First-principles data

| Crystal | System | Method | Remark | Result |
|---|---|---|---|---|
| reaction Ru(cyclo[CCHCHCHCHCH])(chd)* → Ru(chd)* + cyclo[CCHCHCHCHCH]* on Ru(0001) precovered with 7.5 CO per nm² | 1.59 nm² cell, chd: 1,3-cyclohexadiene | RPBE//rev-vdW-DF2 | an adsorbate's ring lies on the surface, and has nearly left its metal | activation barrier from the adsorbed reactant 0.91 eV |
| dissociation of adsorbed AlClF2 into AlClF* and F* on Al-terminated ZrAl3(110) (D0₂₃ structure) | - | RPBE//rev-vdW-DF2 | - | activation barrier from the adsorbed reactant 0.45 eV; energy of the transition state relative to the gas-phase reactant -1.23 eV |